Calculations on RbMnO2 in I-42d with HSE yield a theoretical energy band gap of 0.91 eV.
Calculations on Fr2PdBr4 in P42/mnm with r2SCAN+rVV10 yield a theoretical direct band gap of 1.58 eV.
With GGA-PBE, we obtain for Sc2O2S in P63/mmc a total magnetic moment per atom of 0.00 Bohr magnetons per atom.
Calculations on Zn4FeO5 in Aem2 with r2SCAN+U yield a heat of formation of -1.59 eV atom⁻¹.
Calculations on AgGaSeS in Cc with GGA-PBE yield a heat of formation of -0.48 eV atom⁻¹.
With r2SCAN+U+rVV10, we obtain for perovskite KVF3 in Pm-3m a heat of formation of -3.08 eV atom⁻¹.
With r²SCAN, we obtain for ThMn2CuGe in I4mm a heat of formation of -0.38 eV atom⁻¹.
Calculations on NaSnBi in P6_3mc (without spin polarization) with r²SCAN yield a volume per atom of 33.4 Å^3/atom.